Calculated properties

| formula | case | functional | remark | energy change from the isolated neutral site and gaseous H2O to the final state [eV] |
|---|---|---|---|---|
| regular Hf-O bond near the interface of HfO2 on Ge(001) | 1.8 Å into the amorphous HfO2 from interface 1, the upper (001) face of Ge against HfO2, total charge 0, reaction: among the atoms of Hf-O + H2O, a step that breaks Ge-Ge, O-Hf, O-Hf, Hf-O and O-H and forms Ge-O, Hf-O, Hf-O and O-H | r2SCAN+rVV10 | one path at one site in one model; an end point may not be fully relaxed; not checked against measurements | -1.79 |